CH₄/Si(100)-(2×1)-Cl (one Cl bonded to each dimer atom), associative (non-dissociative) adsorption at 0.85 nm⁻² by CCSD(T)-corrected RPA+rSE//r2SCAN+rVV10 (remark: not checked against measurements) → adsorption energy E_ads (negative = exothermic) -0.11 eV
benzotriazole adsorbed on hydroxylated α-Al2O3(0001), with 15.3 bridging OH per nm², associative (non-dissociative) adsorption at 0.73 nm⁻² by r2SCAN+rVV10 (remark: not checked against measurements) → adsorption energy E_ads (negative = exothermic) -1.02 eV